DFT results

- Rb<sub>2</sub>RuBr<sub>6</sub> in Fm-3m: LAK calculated bandgap energy 0.00 eV